| Formula | Space group | Method | Remark | Result |
|---|---|---|---|---|
| BiGeTe3 | C2/m | r2SCAN+rVV10 | - | absorption cross section per particle volume (C_abs/V) for a small sphere immersed in water, 400 to 700 nm 8.6 μm²/μm³; absorption cross section per particle volume (C_abs/V) for a small sphere immersed in water, 700 to 1350 nm 1.6 μm²/μm³ |
| palmierite-type Ba₃Nb₂O₈ | - | r2SCAN with spin–orbit coupling | - | valence-band spin splitting 0.00 meV; k-linear spin-splitting coefficient of the valence band 0.00 eV Å; SOC-induced conduction-band spin splitting 0.00 meV; CB spin-splitting coefficient α 0.00 eV Å |
| BaSrIrO₄ | I4mm, No. 107 | r2SCAN | - | plasma energy 2.51 eV; root-mean-square Fermi velocity 3.38 ×10⁵ m/s; bulk resistivity × electron mean free path 27.8 ×10⁻¹⁶ Ω m²; min. plasma freq. 0.20 eV; Drude plasma energy (maximum over directions) 3.07 eV; resistivity–mean free path product along the best axis 18.6 ×10⁻¹⁶ Ω m² |
| C28H24N2O4S4 | P-1 | r2SCAN+rVV10 | - | shortest C–H bond length 1.08 Å; shortest C–O bond length 1.21 Å; C–C nearest-neighbor distance 1.37 Å; shortest C–N bond length 1.40 Å; shortest C–S bond length 1.70 Å |
| C₉H₂₁Bi | Pc, No. 7 | r2SCAN+rVV10 | - | computed energy gap 4.04 eV |
| C₁₂H₂₂CdCl₂N₄S₂ | P-1, No. 2 | r2SCAN+rVV10 shifted to the HSE06 gap | - | static refractive index n(0) 1.72; clamped-ion dielectric permittivity ε(∞) 2.96; index of refraction at 589 nm 1.75; long-wavelength birefringence 0.249; birefringence at 589 nm 0.278; Abbe number 34 |
| Fe₆CN | R-3, No. 148 | r2SCAN | - | computed energy gap 0.00 eV |
| BaBS₃ | P1, No. 1 | r2SCAN+rVV10 | - | computed minimum vertical gap between the valence and conduction bands 2.77 eV |
| LaNiRh₂Ga₄ | R-3m, No. 166 | r2SCAN | - | interband part of Im ε(ω) at a photon energy of 0.5 eV 38; interband part of Im ε(ω) at a photon energy of 0.75 eV 53; interband part of Im ε(ω) at a photon energy of 1 eV 43; interband part of Im ε(ω) at a photon energy of 1.25 eV 23; interband part of Im ε(ω) at a photon energy of 1.5 eV 16; interband part of Im ε(ω) at a photon energy of 2 eV 14 |
| Ba₂SrCa₃Te₆ | C2/m, No. 12 | r2SCAN+rVV10 | - | number of 5p electrons per barium atom in filled states 6.0; Ba 5p-band center vs. VBM (occupied states) -12.72 eV; number of 5s electrons per tellurium atom in filled states 1.8; Te 5s-band center vs. VBM (occupied states) -9.76 eV; number of 5p electrons per tellurium atom in filled states 5.4; Te 5p-band center vs. VBM (occupied states) -1.38 eV |
| TaFeIr₂ | P4/mmm, No. 123 | r2SCAN | - | DOS at EF with SOC 0.39 per eV per atom; cohesive energy per atom with spin-orbit coupling (SOC) 6.75 eV atom⁻¹ |
| TlNpVCl₆ | P-31c, No. 163 | r2SCAN+U | - | formation enthalpy -1.85 eV atom⁻¹ |
| TlBeSbCl₆ | P3, No. 143 | r2SCAN+rVV10 shifted to the HSE06 gap | - | absorption threshold for vertical transitions at α = 1 μm⁻¹ 4.78 eV; computed absorption threshold measured from the band-gap energy 0.04 eV; absorption threshold for vertical transitions at α = 10 μm⁻¹ 4.86 eV; direct contribution to the absorption coefficient at 589 nm 0.00 per μm; limiting efficiency of a 0.5-micrometre-thick solar cell based on the direct absorption spectrum 0.0 % |
| Cs2ZnPdCl6 | I4/mmm | r2SCAN+rVV10 | - | effective hole mass parallel to the ab plane 2.3 m0; effective hole mass along the crystallographic c axis 1.8 m0 |
| GeSb₂Te₄ | R3m, No. 160 | r2SCAN with spin–orbit coupling | - | r²SCAN bandgap including SOC 0.00 eV |
| C₉H₆O₂ | P-1, No. 2 | r2SCAN+rVV10 shifted to the HSE06 gap | - | n (λ = 589 nm, E at 30° to a) 1.51; index of refraction at 589 nm along a principal axis tilted 16° from b 1.97; principal refractive index at 589 nm (axis inclined 14° to c) 2.22 |
| FrSeO₂Cl | P2₁/m, No. 11 | r2SCAN+rVV10 shifted to the HSE06 gap | - | computed absorption threshold measured from the band-gap energy 0.05 eV; absorption threshold for vertical transitions at α = 10 μm⁻¹ 3.19 eV; direct contribution to the absorption coefficient at 589 nm 0.00 per μm; limiting efficiency of a 0.5-micrometre-thick solar cell based on the direct absorption spectrum 2.9 % |
| NdCrO₃ | Pnma, No. 62 | r2SCAN+U shifted to the HSE06 gap | 4f levels left out | absorption threshold for vertical transitions at α = 1 μm⁻¹ 4.67 eV; computed absorption threshold measured from the band-gap energy 0.27 eV; absorption threshold for vertical transitions at α = 10 μm⁻¹ 5.25 eV; direct contribution to the absorption coefficient at 589 nm 0.00 per μm; limiting efficiency of a 0.5-micrometre-thick solar cell based on the direct absorption spectrum 0.0 % |
| Sc₂Fe₃Ru | P6₃/mmc, No. 194 | r2SCAN | - | maximum ρλ over the transport axes 28.6 ×10⁻¹⁶ Ω m²; transport spin polarisation 55 % |
| MgScON | P4/mmm | r2SCAN shifted to the HSE06 gap | - | ordinary refractive index at 589 nm 3.06; index of refraction along c at a wavelength of 589 nm 2.13 |
| MgRhIr₂B | P4/mmm, No. 123 | r2SCAN | - | Rh-4d N(EF) per eV per Rh atom 0.58; Ir-5d N(EF) per eV per Ir atom 0.57; B-2p N(EF) per eV per B atom 0.035 |
| CsTiSnBr₆ | C2, No. 5 | r2SCAN+U+rVV10 | - | size of the spin moment per titanium atom with spin-orbit interaction included 0.88 Bohr magnetons; spin contribution to the total magnetic moment with SOC 1.00 μB per formula unit |
| iridarsenite (IrAs₂) | - | r2SCAN shifted to the HSE06 gap | - | computed absorption threshold measured from the band-gap energy 0.35 eV; absorption threshold for vertical transitions at α = 10 μm⁻¹ 1.86 eV; direct contribution to the absorption coefficient at 589 nm 24 per μm; limiting efficiency of a 0.5-micrometre-thick solar cell based on the direct absorption spectrum 22.2 % |
| α-quartz-type BAsO₄ | - | r2SCAN | - | density of states effective mass for electrons 0.62 m0; electron effective density of states (Nc) at room temperature 1.2e+19 cm⁻³; CB1–CB2 separation 0.88 eV; hole effective mass mh* 6.1 m0; valence-band density-of-states effective mass 14 m0; effective density of states at the valence band edge at room temperature 1.3e+21 cm⁻³ |